Relaxed structures from a DFT study of interstitial H in amorphous Ga-Sn oxide (Ga:Sn = 1:1)

They can include metastable forms and reference structures, such as a clean host or a free molecule. Learned potentials proposed many of the starting structures, and made any amorphous part.

A periodic cell (Ga28HO98Sn28, charge +1), relaxed in r2SCAN:
155
Lattice="12.3868 0 0 0 12.3868 0 0 0 12.3868" pbc="T T T"
O 4.311 0.949 0.072
O 4.398 9.233 0.056
Ga 12.339 1.262 0.152
Ga 4.475 2.872 0.164
O 1.751 0.918 0.421
O 9.308 11.653 0.437
O 5.7 7.01 0.485
Ga 1.676 7.856 0.463
O 8.046 8.872 0.569
O 6.264 10.984 0.641
Ga 7.548 12.299 0.558
O 8.617 3.329 0.747
O 10.06 6.912 0.663
Sn 1.371 4.581 0.78
O 0.153 3.061 0.921
O 6.009 3.875 0.869
O 0.577 6.426 1.031
O 10.833 1.287 1.29
Sn 10.553 3.325 1.308
Sn 6.096 8.962 1.285
O 1.432 9.582 1.337
O 3.49 11.305 1.48
Ga 5.855 5.615 1.643
Ga 3.23 0.777 1.668
Ga 9.508 8.691 1.708
O 11.38 8.815 1.902
O 3.817 2.584 1.966
O 2.893 7.658 1.951
Sn 11.417 6.754 2.305
O 7.989 0.399 2.351
Ga 7.747 3.376 2.372
Ga 3.048 9.65 2.367
Sn 10.016 12.137 2.391
O 10.999 4.806 2.62
O 7.387 5.183 2.644
O 1.801 4.695 2.809
O 9.209 10.25 2.808
O 6.715 7.741 2.886
O 4.87 9.443 2.853
O 11.978 11.575 2.909
O 4.533 5.371 2.971
O 9.432 2.825 3.08
O 9.62 7.364 3.122
O 6.37 2.406 3.193
O 2.444 0.51 3.278
Ga 12.377 9.562 3.335
Sn 2.314 6.566 3.528
Sn 4.672 3.488 3.578
O 0.126 2.256 3.673
O 0.425 7.339 3.68
Ga 0.628 0.491 3.757
O 1.799 9.763 3.816
Sn 6.919 0.574 4.04
Sn 8.072 6.566 4.01
Ga 5.321 8.06 4.159
Ga 10.381 3.825 4.341
O 9.768 12.257 4.462
Sn 1.229 3.626 4.599
O 3.528 7.778 4.568
O 5.055 0.191 4.734
O 3.197 2.788 4.74
O 11.169 9.442 4.824
Sn 9.222 10.22 4.847
O 8.808 4.813 4.913
Ga 3.242 0.855 4.953
O 7.318 11.236 5.013
O 11.831 4.521 5.257
O 1.918 5.461 5.332
O 6.526 6.632 5.268
O 7.825 1.745 5.365
O 5.767 3.825 5.411
O 8.573 8.369 5.376
O 1.369 0.423 5.456
Ga 2.504 9.174 5.454
O 5.769 9.123 5.587
Ga 7.605 3.592 5.657
O 10.478 2.459 5.816
Ga 5.391 10.906 5.768
Ga 9.457 0.971 5.921
O 3.463 10.718 5.859
O 0.91 10.185 6.265
O 1.091 2.985 6.579
O 4.355 6.251 6.664
Sn 7.074 7.965 6.71
O 10.192 10.884 6.678
Ga 11.655 3.415 6.919
Ga 4.977 4.632 6.888
O 2.137 7.958 6.874
Sn 11.647 9.39 6.878
O 3.364 0.859 6.96
Sn 0.938 6.205 6.971
O 11.62 7.361 7.013
Sn 1.871 11.709 7.018
O 8.253 3.393 7.354
O 8.797 0.434 7.647
O 5.665 11.211 7.62
O 8.323 6.502 7.686
O 7.743 9.607 7.764
O 3.786 3.607 7.879
O 12.063 4.952 7.969
Sn 2.236 2.306 8.081
O 5.613 8.172 8.125
Sn 3.726 7.304 8.153
O 0.879 0.649 8.308
Ga 7.794 1.819 8.324
O 5.988 1.515 8.432
O 6.08 4.446 8.408
Sn 9.203 10.881 8.433
Sn 10.148 7.006 8.508
O 10.34 9.072 8.476
Sn 4.498 0.073 8.647
O 11.18 2.587 8.568
O 2.923 11.097 8.566
O 2.04 6.211 8.67
Sn 7.975 4.742 8.91
O 0.418 9.686 8.944
Sn 6.216 9.863 9.136
Ga 5.018 2.961 9.167
Ga 11.723 0.954 9.283
O 9.935 5.108 9.341
O 3.552 1.586 9.529
O 1.549 3.518 9.506
O 3.542 8.665 9.675
O 10.538 11.95 9.66
O 8.165 2.825 9.812
Ga 2.122 9.88 9.767
O 4.366 6.071 9.856
Sn 11.9 3.905 10.015
O 11.409 7.009 10.106
O 8.057 10.591 10.102
O 8.832 7.43 10.215
O 5.223 11.331 10.199
Ga 11.788 8.792 10.276
Sn 2.528 5.206 10.364
O 6.367 8.633 10.723
O 12.001 1.901 10.847
O 5.364 3.269 10.914
O 7.807 5.105 10.997
Ga 8.357 8.96 11.101
O 0.701 5.064 11.229
Sn 4.602 7.598 11.221
O 2.534 11.09 11.204
O 10.334 9.502 11.257
Sn 9.706 5.995 11.351
O 0.94 8.973 11.351
Ga 10.434 11.306 11.438
Sn 7.295 3.188 11.613
O 10.648 4.243 11.734
O 2.769 6.817 11.736
O 7.104 1.246 11.892
H 2.211 0.909 11.951
O 3.023 4.07 12.123
Sn 4.435 11.302 12.078
O 12.098 11.768 12.087
Ga 1.137 10.659 12.325

A periodic cell (Ga28HO98Sn28, charge +1), relaxed in HSE06:
155
Lattice="12.3868 0 0 0 12.3868 0 0 0 12.3868" pbc="T T T"
O 4.267 0.928 0.008
Ga 1.089 10.664 0.018
Ga 12.334 1.236 0.13
Ga 4.527 2.814 0.136
O 4.445 9.219 0.055
O 1.743 0.872 0.435
O 9.29 11.723 0.38
O 5.71 7.007 0.49
Ga 1.667 7.635 0.459
Ga 7.528 12.32 0.506
O 10.1 6.889 0.629
O 8.039 8.844 0.567
O 6.306 10.956 0.595
O 8.636 3.345 0.709
O 6.048 3.845 0.828
Sn 1.424 4.477 0.818
O 0.156 3.026 0.927
O 0.584 6.269 1.098
O 10.804 1.315 1.234
Sn 10.556 3.338 1.269
Sn 6.092 8.957 1.309
Ga 5.887 5.576 1.592
O 3.7 11.34 1.572
Ga 3.236 0.755 1.667
Ga 9.536 8.69 1.663
O 1.31 10.236 1.714
O 11.408 8.774 1.887
O 3.874 2.534 1.951
O 2.644 7.843 1.989
O 7.913 0.419 2.311
Ga 7.76 3.37 2.339
Sn 11.395 6.731 2.319
Sn 9.934 12.221 2.346
Ga 2.979 9.769 2.468
O 10.966 4.782 2.605
O 7.423 5.188 2.586
O 9.205 10.289 2.71
O 1.894 4.682 2.848
O 4.584 5.348 2.908
O 6.715 7.759 2.897
O 4.809 9.366 2.852
O 9.431 2.796 3.049
O 11.855 11.733 2.954
O 9.593 7.363 3.079
Ga 0.016 9.818 3.135
O 6.374 2.439 3.201
O 2.406 0.529 3.27
Sn 4.658 3.495 3.558
Sn 2.203 6.597 3.554
O 0.136 2.33 3.696
Ga 0.603 0.574 3.755
O 0.32 7.135 3.765
Sn 6.873 0.591 4.021
Sn 8.063 6.551 3.968
O 1.729 9.644 3.966
Ga 5.296 8.021 4.158
Ga 10.387 3.79 4.322
O 9.614 12.294 4.393
Sn 1.239 3.666 4.645
O 3.502 7.703 4.562
O 11.122 9.527 4.627
O 5.01 0.179 4.717
O 3.193 2.791 4.721
Sn 9.114 10.261 4.73
Ga 3.21 0.863 4.947
O 8.794 4.791 4.86
O 7.229 11.217 4.914
O 11.807 4.49 5.285
O 6.558 6.644 5.254
O 8.58 8.416 5.348
O 1.346 0.344 5.438
O 7.771 1.735 5.37
O 5.76 3.848 5.385
O 1.895 5.469 5.4
Ga 2.488 9.099 5.543
Ga 7.591 3.59 5.625
O 5.741 9.106 5.572
Ga 5.345 10.889 5.749
O 10.472 2.427 5.809
Ga 9.418 0.967 5.895
O 3.417 10.663 5.907
O 0.839 10.083 6.542
O 10.076 10.873 6.544
O 1.097 2.939 6.578
Sn 11.463 9.321 6.577
O 4.406 6.263 6.7
Sn 7.08 7.986 6.686
O 3.344 0.837 6.937
Ga 11.659 3.397 6.918
Ga 4.994 4.632 6.877
O 2.178 7.909 6.946
Sn 0.954 6.207 7.047
O 11.612 7.332 6.995
Sn 1.839 11.684 7.026
O 8.26 3.41 7.32
O 8.8 0.434 7.625
O 5.667 11.207 7.593
O 8.329 6.57 7.684
O 7.75 9.61 7.749
O 3.819 3.582 7.851
O 12.139 4.907 8.009
Sn 2.266 2.291 8.067
O 5.614 8.208 8.108
Sn 3.767 7.276 8.2
O 0.896 0.651 8.297
Ga 7.821 1.836 8.298
O 6.021 1.506 8.417
O 6.114 4.445 8.388
O 10.413 9.133 8.352
Sn 9.226 10.876 8.377
Sn 10.145 7.104 8.537
Sn 4.531 0.076 8.618
O 11.208 2.593 8.577
O 2.945 11.146 8.572
O 2.093 6.175 8.718
Sn 8.008 4.77 8.865
Ga 5.054 2.953 9.139
Sn 6.243 9.871 9.12
Ga 11.743 0.947 9.275
O 9.943 5.181 9.282
O 0.514 9.761 9.398
O 3.593 1.578 9.488
O 1.621 3.493 9.513
O 10.52 11.969 9.611
O 3.559 8.635 9.719
O 8.185 2.85 9.777
Ga 2.254 9.96 9.801
O 4.409 6.069 9.882
Sn 11.981 3.889 10.008
O 11.421 7.03 10.131
O 8.085 10.587 10.056
O 8.868 7.461 10.213
O 5.206 11.305 10.18
Sn 2.592 5.157 10.392
Ga 11.875 8.752 10.516
O 6.392 8.63 10.691
O 12.058 1.901 10.827
O 5.383 3.282 10.883
O 7.85 5.117 10.957
Ga 8.349 8.973 11.104
Sn 4.65 7.6 11.227
O 0.772 5.016 11.252
Sn 9.742 5.991 11.311
O 10.315 9.511 11.275
O 2.56 10.99 11.332
Ga 10.413 11.319 11.384
Sn 7.319 3.213 11.57
O 10.685 4.24 11.676
O 2.853 6.735 11.776
O 0.807 8.87 11.847
O 7.063 1.291 11.884
H 2.226 0.9 11.982
O 12.073 11.778 12.023
O 3.057 4.012 12.141
Sn 4.472 11.284 12.098

A periodic cell (Ga28HO98Sn28, charge +1), relaxed in r2SCAN:
155
Lattice="12.3868 0 0 0 12.3868 0 0 0 12.3868" pbc="T T T"
O 4.427 9.281 0.008
O 4.222 0.965 0.085
Ga 12.369 1.293 0.157
Ga 4.441 2.886 0.16
Ga 1.656 7.918 0.355
Ga 1.337 11.191 0.38
O 9.36 11.633 0.442
O 5.692 7.02 0.482
O 10.049 6.919 0.64
O 8.047 8.885 0.559
Ga 7.627 12.312 0.578
O 8.608 3.309 0.742
O 6.307 11.016 0.72
Sn 1.365 4.632 0.755
O 1.471 0.598 0.935
O 0.169 3.095 0.887
O 5.985 3.875 0.856
O 0.571 6.477 0.986
O 1.418 9.613 1.228
O 10.822 1.303 1.268
Sn 10.557 3.331 1.288
Sn 6.102 8.954 1.277
O 3.382 11.272 1.373
Ga 5.854 5.612 1.629
Ga 3.167 0.816 1.678
Ga 9.503 8.717 1.711
O 2.852 7.676 1.904
O 11.373 8.825 1.895
O 3.768 2.614 1.961
Sn 11.408 6.764 2.264
Ga 3.025 9.594 2.327
O 8.041 0.42 2.363
Ga 7.755 3.367 2.375
Sn 10.068 12.147 2.405
O 11.005 4.816 2.596
O 7.386 5.178 2.634
O 1.79 4.723 2.785
O 4.852 9.447 2.821
O 9.224 10.266 2.815
O 6.714 7.75 2.876
O 12.019 11.55 2.906
O 4.537 5.375 2.959
O 9.444 2.843 3.076
O 9.613 7.366 3.1
O 6.364 2.389 3.173
O 2.614 0.395 3.361
Ga 12.354 9.529 3.361
Sn 2.29 6.584 3.498
O 0.237 2.219 3.62
Sn 4.678 3.491 3.566
Ga 0.752 0.457 3.699
O 0.403 7.351 3.662
O 1.791 9.751 3.78
Sn 6.95 0.567 4.046
Sn 8.069 6.572 3.998
Ga 5.315 8.059 4.144
Ga 10.376 3.85 4.335
O 3.518 7.783 4.536
O 9.798 12.257 4.466
Sn 1.246 3.62 4.585
O 3.22 2.794 4.749
O 5.112 0.199 4.806
O 11.162 9.422 4.843
O 8.809 4.827 4.915
Sn 9.237 10.221 4.856
Ga 3.292 0.863 5.014
O 7.347 11.226 5.017
O 11.844 4.507 5.234
O 6.514 6.637 5.246
O 7.855 1.755 5.348
O 1.91 5.471 5.31
O 5.78 3.82 5.402
O 8.572 8.361 5.36
Ga 2.498 9.182 5.435
O 1.379 0.427 5.461
O 5.764 9.122 5.569
Ga 7.615 3.594 5.657
O 10.489 2.467 5.804
Ga 5.398 10.899 5.772
Ga 9.481 0.971 5.922
O 3.463 10.706 5.888
O 0.904 10.176 6.232
O 1.103 2.985 6.574
O 4.339 6.22 6.647
Sn 7.08 7.963 6.692
O 10.211 10.899 6.685
Ga 11.666 3.406 6.911
Ga 4.973 4.608 6.882
O 2.147 7.961 6.859
Sn 11.653 9.386 6.911
O 3.365 0.838 6.985
Sn 0.94 6.205 6.96
O 11.622 7.352 7.014
Sn 1.851 11.693 7.02
O 8.249 3.383 7.356
O 8.783 0.429 7.632
O 5.635 11.177 7.633
O 8.305 6.488 7.673
O 7.722 9.626 7.733
O 3.791 3.564 7.872
O 12.069 4.944 7.958
Sn 2.22 2.294 8.09
Sn 3.737 7.301 8.13
O 5.623 8.153 8.108
O 0.869 0.645 8.32
Ga 7.785 1.806 8.318
O 5.977 1.488 8.434
O 6.071 4.42 8.406
O 10.274 9.047 8.438
Sn 9.196 10.877 8.425
Sn 10.13 7 8.495
Sn 4.486 0.05 8.639
O 11.184 2.584 8.566
O 2.841 11.098 8.635
O 2.041 6.228 8.66
Sn 7.964 4.73 8.911
O 0.339 9.662 8.877
Sn 6.216 9.842 9.132
Ga 5.013 2.936 9.165
Ga 11.71 0.953 9.304
O 9.923 5.097 9.322
O 3.524 1.538 9.544
O 1.564 3.534 9.495
O 3.569 8.685 9.649
O 10.511 11.957 9.657
O 8.144 2.801 9.816
O 4.376 6.076 9.83
Ga 2.034 9.763 9.764
Sn 11.91 3.914 10.003
O 11.377 6.992 10.104
O 8.043 10.575 10.09
O 8.807 7.415 10.206
O 5.217 11.331 10.21
Sn 2.538 5.217 10.348
Ga 11.811 8.761 10.307
O 6.374 8.619 10.713
H 2.384 12.07 10.701
O 12.047 1.931 10.841
O 5.347 3.241 10.91
O 7.796 5.085 10.994
Ga 8.379 8.956 11.091
O 0.701 5.096 11.198
Sn 4.611 7.603 11.202
O 1.06 8.878 11.182
O 10.344 9.484 11.243
O 2.496 11.229 11.18
Sn 9.699 5.99 11.335
Ga 10.502 11.285 11.438
Sn 7.277 3.17 11.616
O 10.643 4.243 11.721
O 2.81 6.795 11.745
O 7.045 1.226 11.932
O 12.16 11.799 11.943
O 3.004 4.073 12.102
Sn 4.559 11.361 12.119

A periodic cell (Ga28HO98Sn28, charge +1), relaxed in HSE06:
155
Lattice="12.3868 0 0 0 12.3868 0 0 0 12.3868" pbc="T T T"
O 4.234 0.948 0.085
Ga 12.373 1.293 0.167
Ga 4.455 2.877 0.161
Ga 1.652 7.912 0.355
Ga 1.344 11.192 0.373
O 5.689 7.025 0.476
O 9.37 11.648 0.458
O 10.049 6.896 0.608
O 8.039 8.896 0.567
Ga 7.63 12.308 0.597
O 8.627 3.331 0.729
O 6.305 11.014 0.721
O 6.011 3.867 0.84
Sn 1.376 4.632 0.771
O 1.479 0.597 0.929
O 0.168 3.109 0.881
O 0.573 6.465 0.986
O 1.414 9.613 1.218
O 10.829 1.315 1.281
Sn 10.562 3.339 1.278
Sn 6.092 8.948 1.277
O 3.378 11.261 1.361
Ga 5.863 5.602 1.607
Ga 3.174 0.806 1.673
Ga 9.481 8.741 1.735
O 2.818 7.67 1.92
O 11.348 8.823 1.895
O 3.804 2.592 1.959
Sn 11.376 6.761 2.218
Ga 3.002 9.586 2.33
O 8.04 0.407 2.383
Ga 7.764 3.385 2.36
Sn 10.072 12.159 2.418
O 11.005 4.821 2.573
O 7.399 5.195 2.611
O 1.8 4.743 2.799
O 4.829 9.428 2.802
O 9.238 10.284 2.836
O 4.572 5.343 2.934
O 6.699 7.761 2.873
O 12.007 11.564 2.924
O 9.449 2.861 3.065
O 9.585 7.357 3.073
O 6.385 2.405 3.185
O 2.621 0.393 3.357
Ga 12.327 9.504 3.374
Sn 2.226 6.611 3.512
O 0.275 2.227 3.63
Sn 4.69 3.487 3.559
O 0.349 7.353 3.632
Ga 0.761 0.461 3.7
O 1.768 9.716 3.788
Sn 8.049 6.578 3.983
Sn 6.953 0.575 4.055
Ga 5.297 8.061 4.138
Ga 10.366 3.854 4.338
O 3.498 7.771 4.534
O 9.8 12.264 4.477
Sn 1.252 3.632 4.597
O 3.227 2.801 4.731
O 5.116 0.199 4.799
O 8.791 4.832 4.897
O 11.153 9.43 4.865
Sn 9.235 10.239 4.869
Ga 3.292 0.871 5.011
O 7.355 11.244 5.02
O 11.84 4.483 5.229
O 6.514 6.665 5.237
O 7.854 1.759 5.348
O 1.855 5.5 5.321
O 8.558 8.388 5.345
O 5.78 3.83 5.4
Ga 2.493 9.178 5.449
O 1.396 0.412 5.457
O 5.762 9.137 5.547
Ga 7.609 3.597 5.648
O 10.477 2.477 5.824
Ga 5.39 10.906 5.775
Ga 9.476 0.979 5.927
O 3.455 10.701 5.891
O 0.903 10.168 6.269
O 1.118 2.976 6.573
O 4.333 6.204 6.671
Sn 7.076 7.989 6.676
O 10.207 10.894 6.696
Ga 11.682 3.404 6.913
Ga 4.976 4.596 6.891
O 2.157 7.953 6.875
Sn 11.645 9.386 6.924
O 3.365 0.829 6.986
Sn 0.943 6.219 7.002
O 11.623 7.355 7.049
Sn 1.857 11.694 7.016
O 8.222 3.385 7.352
O 8.784 0.432 7.636
O 5.615 11.17 7.637
O 8.275 6.524 7.676
O 7.716 9.645 7.727
O 3.811 3.53 7.864
O 12.111 4.922 7.971
Sn 2.23 2.29 8.091
Sn 3.747 7.295 8.138
O 5.612 8.18 8.082
O 0.875 0.65 8.308
Ga 7.774 1.806 8.312
O 5.975 1.465 8.446
O 6.07 4.414 8.416
O 10.256 9.055 8.43
Sn 9.194 10.883 8.428
Sn 10.09 7.026 8.501
Sn 4.476 0.037 8.643
O 11.219 2.59 8.581
O 2.825 11.1 8.637
O 2.062 6.223 8.677
Sn 7.958 4.73 8.902
O 0.325 9.643 8.887
Sn 6.22 9.843 9.125
Ga 5.021 2.917 9.168
Ga 11.725 0.949 9.311
O 9.899 5.123 9.273
O 3.524 1.523 9.533
O 1.606 3.538 9.502
O 3.56 8.67 9.647
O 10.51 11.964 9.661
O 8.13 2.802 9.804
O 4.379 6.084 9.845
Ga 2.026 9.746 9.759
Sn 11.963 3.895 10.008
O 11.35 6.992 10.097
O 8.043 10.564 10.079
O 8.805 7.415 10.218
O 5.207 11.315 10.208
Ga 11.805 8.75 10.318
Sn 2.554 5.229 10.37
O 6.37 8.613 10.69
H 2.395 12.046 10.693
O 12.09 1.922 10.842
O 5.356 3.219 10.912
O 7.818 5.071 10.978
Ga 8.377 8.955 11.096
O 0.726 5.084 11.206
Sn 4.617 7.611 11.198
O 1.055 8.862 11.181
O 10.338 9.495 11.232
O 2.497 11.213 11.178
Sn 9.713 5.974 11.304
Ga 10.502 11.29 11.446
Sn 7.29 3.168 11.609
O 10.662 4.232 11.674
O 2.824 6.807 11.749
O 7.08 1.238 11.957
O 12.158 11.802 11.956
O 3.016 4.087 12.126
Sn 4.564 11.352 12.119
O 4.45 9.281 12.385

A periodic cell (Ga28HO98Sn28, charge -1), relaxed in r2SCAN:
155
Lattice="12.3868 0 0 0 12.3868 0 0 0 12.3868" pbc="T T T"
O 4.386 9.185 0.022
Ga 12.381 1.244 0.119
H 3.776 4.669 0.124
Ga 4.979 2.375 0.242
Ga 1.268 11.1 0.184
Ga 1.64 7.936 0.347
O 9.222 11.794 0.332
O 5.717 6.985 0.421
O 8.038 8.894 0.545
O 6.233 10.984 0.58
Ga 7.465 12.334 0.596
O 8.684 3.242 0.705
Sn 1.3 4.676 0.747
O 10.058 6.964 0.661
O 1.431 0.47 0.905
O 0.219 3.058 0.852
O 6.129 3.936 0.912
O 0.529 6.513 0.975
Sn 6.089 8.94 1.236
O 1.421 9.632 1.223
O 10.856 1.295 1.263
Sn 10.611 3.324 1.289
O 3.511 11.241 1.475
Ga 3.129 0.717 1.618
Ga 5.979 5.711 1.716
Ga 9.533 8.697 1.656
O 4.022 2.418 1.896
O 2.838 7.671 1.893
O 11.405 8.833 1.916
Ga 7.778 3.371 2.319
Sn 11.435 6.788 2.33
Ga 3.029 9.597 2.314
O 7.981 0.387 2.357
Sn 10.015 12.173 2.358
O 11.052 4.817 2.593
O 7.523 5.185 2.644
O 1.846 4.685 2.737
O 6.673 7.614 2.803
O 4.882 9.396 2.812
O 9.231 10.268 2.751
O 4.569 5.358 2.927
O 11.978 11.574 2.923
O 9.467 2.841 3.058
O 9.632 7.394 3.111
O 6.438 2.426 3.219
O 2.548 0.462 3.325
Ga 12.341 9.656 3.331
Sn 4.71 3.47 3.539
Sn 2.327 6.555 3.489
O 0.181 2.249 3.619
Ga 0.711 0.488 3.685
O 0.436 7.26 3.727
O 1.78 9.749 3.756
Sn 8.12 6.57 4.035
Sn 6.944 0.576 4.065
Ga 5.323 8.022 4.124
Ga 10.404 3.831 4.327
O 9.755 12.27 4.43
O 3.526 7.786 4.521
Sn 1.266 3.613 4.567
O 3.23 2.781 4.698
O 5.094 0.207 4.787
O 11.162 9.439 4.816
Sn 9.233 10.221 4.814
Ga 3.278 0.852 4.979
O 8.853 4.823 4.956
O 7.334 11.216 5.003
O 11.868 4.519 5.234
O 6.511 6.636 5.216
O 1.983 5.428 5.285
O 8.556 8.355 5.345
O 1.369 0.436 5.444
O 7.858 1.75 5.379
O 5.79 3.826 5.428
Ga 2.491 9.195 5.399
O 5.762 9.119 5.536
Ga 7.626 3.592 5.654
O 10.502 2.459 5.789
O 3.46 10.724 5.833
Ga 5.389 10.901 5.753
Ga 9.491 0.96 5.919
O 0.901 10.202 6.205
O 1.115 2.983 6.559
O 4.399 6.253 6.659
Sn 7.041 7.963 6.68
O 10.202 10.92 6.652
O 2.131 7.977 6.801
Ga 11.678 3.397 6.902
Ga 4.985 4.622 6.905
Sn 0.896 6.203 6.867
Sn 11.658 9.417 6.901
O 3.365 0.857 6.967
O 11.587 7.378 6.988
Sn 1.854 11.707 7.008
O 8.253 3.386 7.372
O 8.762 0.442 7.626
O 5.644 11.222 7.6
O 8.265 6.502 7.66
O 7.723 9.614 7.718
O 3.788 3.608 7.892
O 12.064 4.938 7.941
Sn 2.234 2.307 8.08
Sn 3.688 7.351 8.084
O 5.581 8.201 8.089
O 0.882 0.656 8.3
Ga 7.777 1.821 8.329
O 6.075 4.41 8.448
Sn 9.179 10.898 8.389
O 5.982 1.497 8.5
O 11.173 2.556 8.534
Sn 10.108 7.033 8.463
O 10.29 9.093 8.458
Sn 4.458 0.055 8.649
O 1.996 6.26 8.589
O 2.883 11.073 8.572
Sn 7.974 4.761 8.888
O 0.352 9.715 8.885
Sn 6.209 9.872 9.102
Ga 4.995 2.95 9.221
Ga 11.727 0.94 9.288
O 9.928 5.12 9.3
O 3.55 1.595 9.523
O 1.554 3.539 9.493
O 10.484 11.979 9.617
O 3.523 8.664 9.653
O 4.343 6.07 9.784
Ga 2.043 9.842 9.825
O 8.166 2.789 9.86
Sn 11.876 3.911 9.975
O 11.359 7.027 10.094
O 8.03 10.608 10.067
O 8.808 7.454 10.178
O 5.231 11.333 10.182
Sn 2.483 5.267 10.259
Ga 11.771 8.818 10.281
O 6.357 8.637 10.688
O 12.019 1.929 10.827
O 5.369 3.279 10.978
O 7.836 5.182 10.967
Ga 8.339 8.982 11.07
O 0.704 5.083 11.189
Sn 4.604 7.58 11.16
O 0.986 8.847 11.194
O 2.51 11.053 11.199
Sn 9.777 6.072 11.316
O 10.297 9.509 11.266
Ga 10.385 11.325 11.389
Sn 7.343 3.338 11.615
O 10.665 4.297 11.731
O 2.797 6.772 11.739
O 12.059 11.776 11.904
Sn 4.379 11.221 12.028
O 3.052 4.137 12.143
O 4.064 0.814 12.314
O 6.737 1.478 12.318

A periodic cell (Ga28HO98Sn28, charge -1), relaxed in HSE06:
155
Lattice="12.3868 0 0 0 12.3868 0 0 0 12.3868" pbc="T T T"
O 4.407 9.179 0.014
Ga 12.384 1.247 0.125
Ga 5.028 2.336 0.249
H 3.769 4.648 0.165
Ga 1.284 11.107 0.187
Ga 1.634 7.936 0.345
O 9.236 11.794 0.347
O 5.716 6.986 0.416
O 8.025 8.904 0.549
O 10.05 6.962 0.634
O 6.229 10.976 0.59
Ga 7.475 12.313 0.611
O 8.701 3.253 0.691
Sn 1.29 4.681 0.76
O 1.448 0.48 0.891
O 0.209 3.07 0.852
O 6.168 3.92 0.901
O 0.522 6.511 0.968
Sn 6.079 8.929 1.238
O 1.409 9.631 1.217
O 10.861 1.299 1.276
Sn 10.612 3.326 1.283
O 3.491 11.223 1.458
Ga 3.142 0.706 1.614
Ga 5.986 5.695 1.691
Ga 9.51 8.711 1.669
O 4.064 2.393 1.892
O 2.807 7.666 1.905
O 11.377 8.835 1.915
Ga 7.781 3.389 2.3
Sn 11.401 6.789 2.287
Ga 3.007 9.59 2.317
O 7.981 0.368 2.374
Sn 10.022 12.177 2.373
O 11.047 4.826 2.566
O 7.531 5.203 2.624
O 1.837 4.715 2.747
O 6.659 7.626 2.804
O 4.86 9.38 2.794
O 9.242 10.281 2.769
O 4.601 5.315 2.895
O 11.975 11.578 2.938
O 9.469 2.86 3.045
O 9.604 7.386 3.089
O 6.458 2.438 3.23
O 2.562 0.459 3.321
Ga 12.319 9.636 3.34
Sn 4.724 3.459 3.531
Sn 2.256 6.588 3.501
O 0.22 2.25 3.626
Ga 0.726 0.487 3.684
O 0.379 7.28 3.691
O 1.762 9.722 3.764
Sn 8.098 6.578 4.022
Sn 6.949 0.58 4.071
Ga 5.305 8.026 4.119
Ga 10.388 3.834 4.331
O 9.76 12.274 4.439
O 3.507 7.776 4.517
Sn 1.268 3.626 4.575
O 3.235 2.789 4.674
O 5.1 0.207 4.781
O 11.153 9.451 4.836
Sn 9.231 10.235 4.823
O 8.831 4.828 4.938
Ga 3.281 0.862 4.977
O 7.342 11.23 5.005
O 11.859 4.493 5.225
O 6.509 6.661 5.213
O 1.922 5.463 5.29
O 8.543 8.376 5.327
O 1.389 0.422 5.437
O 7.857 1.749 5.379
O 5.79 3.834 5.426
Ga 2.487 9.195 5.413
O 5.761 9.134 5.516
Ga 7.619 3.59 5.646
O 10.49 2.464 5.803
O 3.453 10.723 5.836
Ga 5.382 10.909 5.757
Ga 9.486 0.963 5.925
O 0.901 10.199 6.24
O 1.132 2.975 6.556
O 4.387 6.231 6.682
Sn 7.042 7.989 6.664
O 10.196 10.918 6.662
O 2.148 7.975 6.817
Ga 11.695 3.393 6.898
Ga 4.992 4.608 6.918
Sn 0.9 6.221 6.912
Sn 11.65 9.421 6.913
O 3.366 0.853 6.97
O 11.589 7.387 7.021
Sn 1.861 11.712 7.006
O 8.227 3.388 7.368
O 8.762 0.444 7.631
O 5.626 11.217 7.603
O 8.243 6.532 7.666
O 7.717 9.632 7.713
O 3.811 3.574 7.889
O 12.1 4.922 7.947
Sn 2.243 2.308 8.085
Sn 3.7 7.346 8.092
O 5.574 8.222 8.062
O 0.889 0.662 8.289
Ga 7.769 1.822 8.326
O 10.273 9.103 8.449
Sn 9.178 10.904 8.395
O 5.983 1.477 8.517
O 11.203 2.561 8.541
O 6.078 4.403 8.463
Sn 10.077 7.059 8.469
O 2.013 6.266 8.61
O 2.869 11.081 8.575
Sn 4.45 0.044 8.654
Sn 7.974 4.765 8.878
O 0.339 9.705 8.895
Sn 6.21 9.87 9.093
Ga 5.002 2.931 9.231
Ga 11.74 0.941 9.291
O 9.915 5.144 9.258
O 3.551 1.582 9.518
O 1.587 3.553 9.495
O 3.523 8.656 9.647
O 10.483 11.989 9.623
O 8.163 2.79 9.849
O 4.344 6.075 9.799
Ga 2.04 9.831 9.822
Sn 11.912 3.903 9.974
O 11.339 7.032 10.088
O 8.025 10.599 10.056
O 8.808 7.454 10.191
O 5.22 11.311 10.176
Sn 2.489 5.284 10.283
Ga 11.77 8.812 10.291
O 6.353 8.628 10.663
O 12.051 1.928 10.826
O 5.386 3.248 10.99
O 7.857 5.165 10.952
Ga 8.336 8.982 11.072
O 0.717 5.075 11.195
Sn 4.61 7.584 11.155
O 0.986 8.836 11.191
O 2.52 11.03 11.201
Sn 9.786 6.062 11.295
O 10.293 9.521 11.251
Ga 10.396 11.331 11.396
Sn 7.362 3.331 11.603
O 10.676 4.295 11.698
O 2.807 6.793 11.736
O 12.067 11.781 11.915
Sn 4.383 11.203 12.027
O 3.031 4.163 12.162
O 4.099 0.786 12.323
O 6.777 1.469 12.327
